Simulation summary

Q: What does rev-vdW-DF2//r2SCAN+rVV10 give for the reaction Cl* + H* → HCl(g) (recombinative desorption; both atoms leave one Ge atom) with both atoms from the first of two neighbouring top atoms that aren't dimerised (GeH-Cl and GeH-H) on otherwise H-covered Ge(001)-2×1 (2.56 nm² cell) (remark: r2SCAN+rVV10 missed its lab check on barriers)?
A: The ΔE‡ is 1.66 eV and the backward barrier from the adsorbed products is 0.66 eV.

Task: estimate the rev-vdW-DF2//r2SCAN+rVV10 result for the reaction Si-H* + BuSH → Si-SBu* + H2 (BuSH = butanethiol) on β-Si3N4(0001) with 6.0 Si-H and 6.0 NH per nm² (1.50 nm² cell) (remark: r2SCAN+rVV10 missed its lab check on barriers).
Answer: surface reaction barrier starting from the adsorbed state 1.99 eV and transition-state energy referenced to the reactants at infinite separation 1.47 eV

Task: estimate the r2SCAN+rVV10 result for the reaction Si2H5* → SiH(SiH3)* + H* (decomposition of an adsorbed fragment; the group's H moves to a surface Si atom that is three or more bonds from its site, and its Si atom bonds to a surface Si atom that is bonded to its site) at the two atoms of one dimer (Si-Si2H5 and Si-H) on otherwise clean Si<sub>0.5</sub>Ge<sub>0.5</sub>(001)-2×1 with its in-plane lattice constant fixed to that of Si (strain −2.0%) (2.36 nm² cell) (remark: this method missed its lab check on barriers; a lower path may exist; a spin crossing wasn't calculated; a structure isn't fully relaxed; one random arrangement of the alloy).
Answer: ΔE‡ 1.14 eV, barrier for the reverse reaction 0.84 eV and E<sub>a</sub>,overall (largest energy increase from any state to a later one) 1.14 eV

Q: What does HSE06-D3(BJ)//r2SCAN+rVV10 give for the etch step (*CH2)2(*O)SiF + H(g) → (*CH2)(*O)SiF• + *CH3 (H• breaking the Si-C back bond, from the C side; CH2 in place of two of the site's O neighbours) on hydroxylated α-cristobalite SiO<sub>2</sub>(101) with 4.9 single silanols per nm² (1.63 nm² cell) (remark: this method missed its lab check on barriers; semilocal DFT tends to lower or remove radicals' barriers)?
A: The E(TS) − E(adsorbed state) is 1.29 eV, the energy of the TS referenced to the separated reactants is 1.26 eV and the E<sub>a</sub>,overall (largest rise from any state to a later one) is 1.29 eV.

Q: What does HSE06-D3(BJ)//r2SCAN+rVV10 give for the reaction GeH2(g) + H* → GeH3* (insertion in a surface bond) at a surface Si atom at a step's edge on H-covered Si(001)-2×1 with unrebonded SB steps (4.73 nm² cell) (remark: not checked against measurements)?
A: The barrier height referenced to the adsorbed state is 0.32 eV, the apparent barrier referenced to separated reactants is -0.77 eV and the barrier for the reverse reaction is 1.42 eV.

Task: estimate the RPBE//r2SCAN+rVV10 result for the reaction MoCl5 → MoCl4* + Cl* (dissociative adsorption) on bare monoclinic HfO<sub>2</sub>(-111) (1.31 nm² cell) (remark: r2SCAN+rVV10 missed its lab check on barriers).
Answer: barrier height referenced to the adsorbed state 0.25 eV, apparent barrier referenced to separated reactants -1.02 eV and barrier for the reverse reaction 0.22 eV

Task: estimate the r2SCAN+rVV10 result for the reaction C2H5* → C2H4 + H* at a full inhibitor layer of iodoethane (bound by EtI → C2H5* + I*; 2.7 per nm²) on bare Cu(111) (1.48 nm² cell) (remark: this method missed its lab check on layers' densities and losses).
Answer: energy barrier to reaction 0.78 eV, ΔE<sub>r</sub> (products adsorbed on the surface) 0.48 eV, reaction energy including product desorption 0.95 eV and desorption energy of the gaseous by-product 0.46 eV

Q: What does r2SCAN+rVV10 give for the ligand transfer F* + AlCl(CH3)2 → CH3* + AlFCl(CH3), which hands CH3 to a top Al atom (originally bonded to 3 O and 3 F) on fluorinated α-Al<sub>2</sub>O<sub>3</sub>(0001) with 15.3 F/nm² (1.37 nm² cell) (remark: this method missed its lab check on barriers; a surface atom is also pulled from its site)?
A: The E(TS) − E(adsorbed state) is 1.70 eV, the energy of the TS referenced to the separated reactants is 1.30 eV and the backward barrier from the adsorbed product state is 0.74 eV.